DFT results

A Hf-on-Zr substitution (HfZr) in ZrSi₂ (Cmcm, no. 63) was studied in PBEsol on r2SCAN geometries (remark: not checked against measurements), where its solution energy of Hf relative to bulk Hf and bulk Zr equals 0.29 eV.

The band of the O-H stretch of OH bonded to B and Hf (mixed with the O-H stretch of weakly hydrogen-bonded OH bonded to Si; one mode per cell) at the reacting site after the step B-O-H* + HfCl4 → B-O-HfCl3* + HCl (earlier: BCl3 binds at O-H and loses Cl as HCl, then H2O replaces the grafted group's Cl with OH, releasing HCl (twice)) on α-cristobalite SiO2(101) with 4.9 single silanols per nm² (1.6 nm² cell) was studied in rev-vdW-DF2 (remark: the product may have lower forms), where its ⟨d⟩ of the stretching bonds equals 0.975 Å.

the homogeneous gas-phase protolytic reaction between Co(CH₂CHCH₂)(CO)₃ and HI producing CoI(CO)₃ and CH₃CHCH₂ was studied in PBE0-D3(BJ)//ωB97X-D3(BJ) (remark: the same calculation in ωB97M-V missed its lab check on transition metals' reaction enthalpies), where its reaction enthalpy ΔH_r (298 K) equals -92.5 kJ/mol.

Within r2SCAN+rVV10, the reaction Si-O + HBr → Si-Br + H-O of one molecule with one Si-O bond in amorphous HfSiO₄ network (one typical bond, r = 1.6 Å, θ(Si–O–Si) = 131°, nearest neighbors of attacked Si: 4 O, of leaving O: 2 Si) (remark: this method missed its lab check on reaction energies; a learned potential made the glass; the search is unsure in glasses with a metal; the molecule splits at another bond first; the attacked bond doesn't fully break) is found to have a product-state energy with the free molecule plus empty glass as the zero of energy (negative = more stable) of 1.54 eV.

A Cl atom (bonded to Zn of the surface) of reacted SiH2Cl2 (split into ClH2Si (on O) and Cl (on Zn)) on hydroxylated wz-ZnO(0001) (5.6 μ-OH nm⁻²) (adsorbed at an areal density of 0.92/nm²) was studied in r2SCAN on r2SCAN+rVV10 geometries (remark: the slab has an unscreened polarization field; other products may be lower), where its Bader charge on Cl in the ground state equals -0.69 e, its Bader charge on Cl in the core-hole state, including the charge of the hole equals 0.01 e and its gain in QTAIM electron population of the adsorbate due to the core hole (exaggerates the charge transfer) equals 0.27.

Within r2SCAN, a Ga dangling bond (backed by two As and one O) with added OH near the interface of Al2O3 on Ga-terminated GaAs(001) (0.7 Å into the GaAs from interface 1, the upper cation-terminated (001) face of GaAs against Al2O3) (remark: one site in one model; the site was built around H, so may be tight; a lower structure may be missing; the passivant also bonds to other atoms; its depth differs with its charge; not checked against measurements) is found to have a binding energy (positive if bound) relative to a free OH radical, charge 0 before and after of 4.86 eV, a binding energy relative to the gas-phase OH radical (positive when bound), Fermi energy at the VBM of GaAs of 4.09 eV, a binding energy of OH relative to the free radical (positive = bound), Fermi energy at the GaAs gap centre of 4.51 eV and an energy released on binding a free OH radical, E_F at the CBM of GaAs of 4.86 eV.

The recoil ejection of AlF from the surface of (111)-oriented aluminum with 3.6 × 10¹⁴ fluorine atoms/cm² added to its bare surface (single trajectory, E_recoil = 4.942 eV, whole-group kick of AlF (shared ligands counted) outward along the surface normal, 8 Al-Al + 1 F-Al anchoring bonds, Al depth 3.72 Å below the highest atom, 0.83 nm² cell at 0 K) was studied in r2SCAN molecular dynamics, where its ΔE_pot(t = 155.97 fs) equals 3.66 eV and its ΔE_pot(t = 208.27 fs) equals 3.59 eV.

An Y-on-Al substitution (YAl) in Ni₂Al₃ (P-3m1, no. 164) (lowest of the nonequivalent sites, elemental-reference or zero-vacancy-energy bounds for the rich limits, equilibrium with other compounds disregarded) was studied in optB86b-vdW on r2SCAN geometries (remark: not checked against measurements), where its solution energy of Y under Ni-rich conditions, relative to bulk Y equals 0.56 eV and its solution energy of Y under Al-rich conditions, relative to bulk Y equals 1.58 eV.

A F-on-O substitution neighboring a Mg-on-Al substitution (FO–MgAl) in alpha-Al₂O₃ (charge -1, spin 1/2, about C1 symmetry, nucleus: F with 1 Al at 1.73 Å and 1 Mg at 1.94 Å, part of the defect, 2.62 Å from the atom with the most spin) was studied in PBEsol on HSE06 geometries (remark: this charge is never the stable one), where its Voronoi spin population of the atom equals 0.142 electrons.

Within HSE06 ΔSCF on r2SCAN+rVV10 geometries, a Cl atom (bonded to Al, and to Hf of the surface) of intact adsorbed AlCl3 on fluorinated monoclinic HfO₂(-111) surface (18.3 F/nm²) (adsorbed at an areal density of 0.76/nm²) (remark: not checked against measurements; the surface is metastable, as it has a lower form; a bond of the surface opens) is found to have a Cl 2p3/2 BE shift (reference: Cl attached to Al in AlCl₃ vapor) of 0.29 eV.

Within rev-vdW-DF2, F out-diffusion at the Al/Co-terminated CoAl(110) surface (the most weakly bound atom of an adsorbed layer of 10.3 F atoms/nm² (7 per cell), with the others left on the surface, from its most stable site 2.15 to 4.3 Å deep to that on the surface) (remark: not checked against measurements; the saddle leads to a state with another adatom moved; not the effective barrier, as the route passes a lower minimum that would trap the atom) is found to have an E_TS − E_IS without zero-point energy of 0.04 eV.

An O atom (bonded to C, and to 2 La of the surface) of intact adsorbed acetic acid on bare hexagonal La2O3(0001) (coverage 0.83 per nm²) was studied in r2SCAN ΔSCF on r2SCAN+rVV10 geometries (remark: its lab check passed, but had no case like this; the substrate's O line converged slowly; at best metastable, as a reacted form is lower; a little less sure, as it converged slowly), where its ΔE_B(O 1s) relative to the substrate line equals 1.75 eV and its final-state term of ΔE_B(O 1s) relative to the substrate peak equals 1.17 eV.

An O atom (bonded to 2 In and 2 Zn; 2.58 Å from the defect) at an O vacancy with one H 3.3 Å away (charge -1; as H on metal; the missing O was bonded to 3 In and 1 Zn; the metals nearest to the vacant site are In at 1.7 Å, In at 2.1 Å, In at 2.5 Å, In at 2.7 Å and Zn at 3.7 Å) in amorphous InGaZnO_x (In/Ga/Zn molar ratio 3/1/2) was studied in HSE06 on r2SCAN geometries (remark: such values missed their lab check; a learned potential made the glass; it may ionize in a larger cell; metals trap two of the electrons, and in HSE06 such forms are almost never as stable as charge +1), where its ¹⁷O quadrupolar coupling constant C_Q equals -1.09 MHz.

Within PBEsol on r2SCAN+rVV10 geometries, a w-Al₀.₆₇Sc₀.₃₃N(0001) capacitor (Mo(110) electrodes, shorted, V = 0) (8 cation planes thick, ordered alloy with zigzag chains of the rarer cation, bcc Mo strained to fit the film, abrupt single-domain model, with Ta in place of the metal of the electrode's first plane at its top interface, polarized away from the top interface) (remark: not checked against measurements) is found to have a change in the top-interface n-type Schottky barrier height relative to the unmodified interface of -0.26 eV.

Within HISS, a substitutional S impurity neighboring a substitutional Sn impurity (SGe–SnGe) in diamond-cubic Ge (spin magnetic moments of 1 and 0 μB in charge states +1 and 0, respectively) (remark: it has rearranged away from the named sites) is found to have a configuration coordinate displacement ΔQ for the +1/0 transition of 7.90 amu^½ Å and a largest shift in atomic position between the relaxed +1 and 0 charge states of 1.09 Å.

Vacancy-mediated Na diffusion in HfC (Fm-3m, no. 225) (on the Hf sublattice, in a pair with one Hf vacancy) was studied in RPBE on r2SCAN geometries (remark: not checked against measurements), where its E_b(solute–vacancy), with E_b > 0 for attraction equals 2.56 eV.